| compound | space group | case | method | ionisation energy [eV] |
|---|---|---|---|---|
| tetragonal La2O2Pt (001) | I4/mmm | terminated by a half-occupied layer of Pt over La, from the bulk band edges | hybrid DFT (HSE06) | 4.91 |
| triclinic O5PSnV (010) | P-1 | terminated by a half-occupied layer of O over V, from the bulk band edges | r2SCAN+U | 5.45 |
| triclinic Mo2RuS4 (100) | P-1 | terminated by S over MoS, from the bulk band edges | DFT (r2SCAN) | 5.30 |
| hexagonal FeLa3S7Si (10-10) | P63 | terminated by a half-occupied layer of Fe over S, from the bulk band edges | DFT (r2SCAN) | 3.65 |